{"formula": "Al3Sc", "sg": "Pm-3m", "case": "free-standing 1.3 nm diameter [100] nanowire, 32 atoms per repeat, as Al24Sc8, 300 K, current along the wire", "xc": "PBEsol on rescaled r²SCAN geometries", "remark": "not checked against measurements", "G_ball [G₀]": 6.00, "ballistic conductance per unit cross-sectional area [×10¹⁵ S/m²]": 0.350, "ballistic conductance per area normalized to the bulk value": 0.600, "(σ/τ)/(σ/τ)_bulk at equal constant τ": 0.286}
{"formula": "tantalum", "sg": "Im3̄m, No. 229", "case": "suspended 0.44 nm diameter [110]-oriented nanowire, temperature 300 K, axial current flow, 4 atoms in the 1D unit cell", "xc": "PBEsol + non-self-consistent spin-orbit coupling on rescaled r²SCAN geometries", "remark": "not checked against measurements; run without spin, though it may be magnetic", "G_ball [G₀]": 4.00, "ballistic conductance per unit cross-sectional area [×10¹⁵ S/m²]": 2.03, "ballistic conductance per area normalized to the bulk value": 1.13, "(σ/τ)/(σ/τ)_bulk at equal constant τ": 1.00}
{"formula": "rhodium silicide", "sg": "P2₁3, No. 198", "case": "suspended 0.75 nm diameter [111]-oriented nanowire, longitudinal transport at 300 K, one 28-atom Rh₁₄Si₁₄ unit per period", "xc": "DFT-r2SCAN", "remark": "not checked against measurements; partly reconstructed from the ideal cut; gapped, so only thermal carriers conduct and the value is very unsure", "G_ball [G₀]": 0.128, "ballistic conductance per unit cross-sectional area [×10¹⁵ S/m²]": 0.0224, "ballistic conductance per area normalized to the bulk value": 0.224, "(σ/τ)/(σ/τ)_bulk at equal constant τ": 0.0801}
{"formula": "niobium disilicide", "sg": "P6₂22, No. 180", "case": "suspended 0.45 nm diameter [101̄0]-oriented nanowire, longitudinal transport at 300 K, one 9-atom Nb₃Si₆ unit per period", "xc": "RPBE on rescaled r²SCAN geometries", "remark": "not checked against measurements; partly reconstructed from the ideal cut", "G_ball [G₀]": 1.70, "ballistic conductance per unit cross-sectional area [×10¹⁵ S/m²]": 0.821, "ballistic conductance per area normalized to the bulk value": 2.40, "(σ/τ)/(σ/τ)_bulk at equal constant τ": 3.75}
{"formula": "rhodium aluminide", "sg": "Pm3̄m, No. 221", "case": "suspended 1.46 nm diameter [100]-oriented nanowire, longitudinal transport at 300 K, one 38-atom Al₁₉Rh₁₉ unit per period", "xc": "DFT-r2SCAN", "remark": "not checked against measurements", "G_ball [G₀]": 9.99, "ballistic conductance per unit cross-sectional area [×10¹⁵ S/m²]": 0.459, "ballistic conductance per area normalized to the bulk value": 0.980, "(σ/τ)/(σ/τ)_bulk at equal constant τ": 0.844}
{"formula": "iridium", "sg": "Fm3̄m, No. 225", "case": "suspended 0.43 nm diameter [100]-oriented nanowire, temperature 300 K, axial current flow, 4 atoms in the 1D unit cell", "xc": "DFT-r2SCAN", "remark": "not checked against measurements; magnetic here, unlike the bulk, perhaps spuriously; another spin state competes; a lower magnetic state may have been missed", "G_ball [G₀]": 2.92, "ballistic conductance per unit cross-sectional area [×10¹⁵ S/m²]": 1.53, "ballistic conductance per area normalized to the bulk value": 0.754, "(σ/τ)/(σ/τ)_bulk at equal constant τ": 0.487, "majority-spin ballistic conductance fraction G_maj/(G_maj + G_min) [%]": 34}
{"formula": "ruthenium aluminide", "sg": "Pm3̄m, No. 221", "case": "suspended 0.57 nm diameter [111]-oriented nanowire, longitudinal transport at 300 K, one 10-atom Al₅Ru₅ unit per period", "xc": "RPBE on rescaled r²SCAN geometries", "remark": "not checked against measurements", "G_ball [G₀]": 2.17, "ballistic conductance per unit cross-sectional area [×10¹⁵ S/m²]": 0.639, "ballistic conductance per area normalized to the bulk value": 0.473, "(σ/τ)/(σ/τ)_bulk at equal constant τ": 0.215, "majority-spin ballistic conductance fraction G_maj/(G_maj + G_min) [%]": 47}
{"formula": "cobalt aluminide", "sg": "Pm3̄m, No. 221", "case": "suspended 1.26 nm diameter [111]-oriented nanowire, longitudinal transport at 300 K, one 54-atom Al₂₇Co₂₇ unit per period", "xc": "DFT-PBEsol", "remark": "not checked against measurements; functionals differ widely on its moments; the k-mesh may miscount a channel", "G_ball [G₀]": 6.81, "ballistic conductance per unit cross-sectional area [×10¹⁵ S/m²]": 0.425, "ballistic conductance per area normalized to the bulk value": 0.967, "(σ/τ)/(σ/τ)_bulk at equal constant τ": 0.458, "majority-spin ballistic conductance fraction G_maj/(G_maj + G_min) [%]": 35}
{"formula": "tantalum phosphide", "sg": "I4₁md, No. 109", "case": "suspended 0.78 nm diameter [100]-oriented nanowire, longitudinal transport at 300 K, one 10-atom Ta₅P₅ unit per period", "xc": "PBEsol on rescaled r²SCAN geometries", "remark": "not checked against measurements; very sensitive to the Fermi level", "ballistic quantum conductance at ΔEF = -0.2 eV [G₀]": 4.48, "ballistic quantum conductance at ΔEF = -0.1 eV [G₀]": 2.29, "ballistic quantum conductance at ΔEF = +0.1 eV [G₀]": 3.85, "ballistic quantum conductance at ΔEF = +0.2 eV [G₀]": 4.00}
{"formula": "niobium phosphide", "sg": "I4₁md, No. 109", "case": "suspended 0.49 nm diameter [100]-oriented nanowire, longitudinal transport at 300 K, one 4-atom Nb₂P₂ unit per period", "xc": "PBEsol on rescaled r²SCAN geometries", "remark": "not checked against measurements; gapped, so only thermal carriers conduct and the value is very unsure", "G_ball [G₀]": 0.273, "ballistic conductance per unit cross-sectional area [×10¹⁵ S/m²]": 0.112, "ballistic conductance per area normalized to the bulk value": 1.74, "(σ/τ)/(σ/τ)_bulk at equal constant τ": 0.491}